zinc thioaluminate in #155 by DFT (r2SCAN) -> r2SCAN electronic dielectric constant 3.83
tetragonal thallium indium diselenide in #140 by DFT (r2SCAN) -> r2SCAN electronic dielectric constant 8.43
orthorhombic SrPbO3 in Pnma by DFT (r2SCAN) -> r2SCAN electronic dielectric constant 5.63
aluminum thiophosphate in #112 by DFT (r2SCAN) -> r2SCAN electronic dielectric constant 4.29
magnesium sulphide in #131 by DFT (r2SCAN) -> r2SCAN electronic dielectric constant 4.24 [lab value: MgS (rock-salt, Fm-3m): electronic permittivity 5.11]
calcium sulphate in #174 by DFT (r2SCAN) -> r2SCAN electronic dielectric constant 3.13 [lab value: CaSO4 (anhydrite, Cmcm): electronic permittivity 2.5 (polycrystal, at optical frequencies)]
double perovskite LiBa2ReO6 by DFT (r2SCAN) -> r2SCAN electronic dielectric constant 4.30
fergusonite LuNbO4 in C2/c by DFT (r2SCAN) -> r2SCAN electronic dielectric constant 4.62
MgGeO3 in Cc by DFT (r2SCAN) -> r2SCAN electronic dielectric constant 2.66
yttria in #146 by DFT (r2SCAN) -> r2SCAN electronic dielectric constant 3.40 [lab value: Y2O3 (Ia-3): electronic permittivity 3.64]
beta-BaCu2S2 by DFT (r2SCAN) -> r2SCAN electronic dielectric constant 8.48
aluminium fluoride in #221 by DFT (r2SCAN) -> r2SCAN electronic dielectric constant 1.85
Al7O2F17 in #5 by DFT (r2SCAN) -> r2SCAN electronic dielectric constant 2.14
BeAlBO4 in #62 by DFT (r2SCAN) -> r2SCAN electronic dielectric constant 3.07
Mg2NbN3 in R3c by DFT (r2SCAN) -> r2SCAN electronic dielectric constant 8.60
K2Ba2OTe2 in #139 by DFT (r2SCAN) -> r2SCAN electronic dielectric constant 4.14
yttrium arsenate in #63 by DFT (r2SCAN) -> r2SCAN electronic dielectric constant 3.11
tellurium trioxide in #15 by DFT (r2SCAN) -> r2SCAN electronic dielectric constant 4.68
ScSbO4 in #13 by DFT (r2SCAN) -> r2SCAN electronic dielectric constant 4.18
lithium arsenide in #194 by DFT (r2SCAN) -> r2SCAN electronic dielectric constant 6.53
Y4BiO4I in #65 by DFT (r2SCAN) -> r2SCAN electronic dielectric constant 7.36
barium zirconium borate in #167 by DFT (r2SCAN) -> r2SCAN electronic dielectric constant 3.28
Ag2TeS3 in Cc by DFT (r2SCAN) -> r2SCAN electronic dielectric constant 8.96
silver gallium telluride in #122 by DFT (r2SCAN) -> r2SCAN electronic dielectric constant 9.98 [lab value: electronic permittivity 11 (along c, 300 K)]
niobyl phosphate in #85 by DFT (r2SCAN) -> r2SCAN electronic dielectric constant 3.82
AlN in Pm-3n by DFT (r2SCAN) -> r2SCAN electronic dielectric constant 3.60 [lab value: AlN (P63mc): electronic permittivity 4.6]
K2Ta3Br9 in C2/m by DFT (r2SCAN) -> r2SCAN electronic dielectric constant 3.95
Ba3Sm4O9 in #146 by DFT (r2SCAN) -> r2SCAN electronic dielectric constant 3.97
Ca2SnS4 in Cmmm by DFT (r2SCAN) -> r2SCAN electronic dielectric constant 4.93
LuB3O6 in #29 by DFT (r2SCAN) -> r2SCAN electronic dielectric constant 3.38
beta-Ge3N4 in P63/m by DFT (r2SCAN) -> r2SCAN electronic dielectric constant 4.77
Ba4Au2BiSb in #123 by DFT (r2SCAN) -> r2SCAN electronic dielectric constant 16.38